Compound, Symmetry, Method, Calculated band gap [eV]
KBaHI2, P4/nmm, hybrid DFT (HSE06), 4.06